Calculated properties

In2AlBSb4 [Amm2, #38]
functional: DFT-LDA
average volume per atom: 27.9 Å^3/atom

LaPbO2Br [I4mm]
functional: GGA-PBEsol
remark: without LO-TO splitting
highest optical phonon frequency at Γ: 421 cm-1

Hf3S4Te2 [C2/m, #12], (100)-plane biaxial strain: +2%
functional: r²SCAN+D3(BJ)
near-Fermi-level density of states (DOS, window half-width ≈ 0.2 eV): 0.061 states/eV per atom
strain energy: 3.747 meV atom⁻¹
mean in-plane stress σ_∥ (positive = tensile): 1.138 GPa

ZrPd2Zn3 [P4mm, #99]
functional: GGA-PBEsol
formation energy: -0.44 eV per atom

MgAu3 [I4/mmm, #139], lattice fixed to that of TiAu3
functional: r²SCAN
mean NN distance: 2.839 Å
mean bond length between the Mg site and its 12 nearest neighbours: 2.892 Å

MnNi7 [Fm-3m, #225]
functional: HSE
remark: doubtful: the run may have ended in a false, metastable or unconverged electronic or spin state
G_H: 12.30 GPa
Hill-averaged Young's modulus: 35.99 GPa
C44: 4.96 GPa

GaAl2N2Sb [I-4m2, #119]
functional: GGA-PBEsol
ρ × λ parallel to the c axis: 21.81 10⁻¹⁶ Ω m²

CsBa2F5 [I4/mmm, #139]
functional: GGA-PBEsol
remark: without LO-TO splitting
highest optical phonon frequency at Γ: 335 cm-1

Sc3VN4 [Cmmm]
functional: r²SCAN
net magnetic moment μ: 0.20 Bohr magnetons per atom

PbSi7 [Cmm2, #35]
functional: MVS
calculated band-gap energy: 0.00 eV

NiAu2Ga [Pmmm]
functional: r²SCAN
ρ: 14.27 g/cm3
mean NN distance: 2.720 Å
cell length a: 3.066 Å
unit-cell parameter b: 3.577 Å
c-axis length: 5.541 Å
mean bond length between the Ga site and its 12 nearest neighbours: 2.805 Å

ordered Mg0.5Cd0.5Se0.5Te0.5 [I212121, #24]
functional: r²SCAN
average electron effective mass: 0.17 m0